First-principles data

Al,F-codoped polar orthorhombic Hf0.5Zr0.5O2 (Pca2₁) with Al on 12.5% of cation sites and F on 6.25% of anion sites (σ = 0, Hf14Zr14Al4O60F4 SQS (one configuration), homogeneous P reversal through P4_2/nmc) was studied in HSE06 on r2SCAN+rVV10 geometries (remark: not checked against measurements; a more distorted form of the stress-free polar phase is lower; the tetragonal structure is distorted), where its ferroelectric switching barrier equals 46.6 meV per formula unit. Within r2SCAN-D4//ωB97X-D3(BJ), the gas-phase dissociative electron attachment e⁻ + AuMe(CNMe) → Au(CNMe)⁻ (as loosely held pieces) + CH3 (CNMe: methyl isocyanide) (remark: not checked against measurements) is found to have a thermochemical threshold at 0 K of 1.83 eV. Within r2SCAN meta-GGA, Si at the Ir(111)/α-quartz SiO2(0001) coincidence interface with O-terminated SiO2 (most stable interstitial site, one solute atom per 0.83 nm², matched at 13:4 surface cells, rotated by 13.9°, SiO2 strained by -0.4% and -0.4%) (remark: not checked against measurements; an idealized interface, with no sites tried inside the SiO2; the partner has distorted; an atom of the other material was displaced) is found to have a dopant or impurity segregation energy, bulk Ir substitutional site as zero (negative if trapped) of -4.06 eV. Within r2SCAN meta-GGA, a Ga atom (bonded to 4 O at 1.81 to 1.94 Å) in amorphous InGaZnO4 quenched at 270 K/ps (quenched sample no. 3, free of defects) (remark: such values missed their lab check; a learned potential made the glass) is found to have a ⁷¹Ga quadrupole coupling C_Q (eQV_zz/h) of 22.7 MHz and an EFG tensor asymmetry of 0.37. adsorbed SF6 on the O-terminated TiN(111) surface, where O fully occupies the next N layer and every third O carries one H (non-dissociative adsorption, θ = 1.08 nm⁻²) was studied in r2SCAN+rVV10 in VASP (remark: not checked against measurements; an idealized termination; at best metastable, as a reacted form is lower in r2SCAN+rVV10), where its ΔE_ads (negative means binding) equals -0.31 eV. Within HSE06-D3(BJ)//r2SCAN+rVV10, the reaction BCl3(g) → BCl2* + Cl* (dissociative adsorption; BCl2 goes to the Si rest atom and Cl to the Si adatom) at an adatom and the nearest rest atom (bare Si and bare Si) on clean Si(111)-2×2 with adatoms (1.54 nm² surface cell) (remark: its k-points omit Γ, so the gap may be too wide) is found to have a calculated thin-slab band gap including surface states before the reaction of 1.11 eV, a pre-reaction HOMO level of the slab relative to E_vac of -5.26 eV, an energy of the slab's lowest unoccupied state relative to the vacuum level before reaction of -4.16 eV, a calculated thin-slab band gap including surface states at the transition state of 1.08 eV and a calculated energy gap of the thin slab including surface states with the products bound to the surface of 1.01 eV. Within r2SCAN meta-GGA, an In atom (bonded to 5 O; 2.58 Å from the defect) at interstitial H (charge +1; as a hydroxyl; nearest metals Zn at 2.5 Å, In at 2.6 Å, Zn at 2.6 Å, Zn at 2.6 Å and Zn at 2.6 Å) in amorphous In-Zn oxide (In:Zn = 1:3) (remark: not checked against measurements; a learned potential made the glass; without the cell's charged background, about 0.2 eV higher per unit of positive charge; with the core hole its sign may differ) is found to have an In 1s BE shift (initial state only) vs. mean In BE of the defect-free film of 0.06 eV and an initial-state In 1s core-level binding energy shift relative to the same atom in the defect-free structure of 0.09 eV. Within DFT (PBEsol), polar orthorhombic (Pca21) Hf0.5Zr0.5O2 with Tb on 12.5% of the cation sites and compensating vacancies on 3.12% of the O sites (fully relaxed (zero stress), one Hf14Zr14Tb4O62 SQS realization, single ferroelectric domain, Voigt axes 1 ∥ long lattice vector and 3 ∥ P counted from fluorite) (remark: not checked against measurements) is found to have a d31 of 2.9 pm/V, a d32 of -3.5 pm/V, a d15 of 4.6 pm/V and a d24 of 11.3 pm/V.